Formula & Space group & Case & Functional & Volume [Å³ per atom] \\
\hline
cubic Gd4IrSn & F-43m & - & PBE+U & 28 \\
trigonal Ti2NbN3 & P-3m1 & -0.5% biaxial strain in the (0001) plane & DFT (PBE) & 10 \\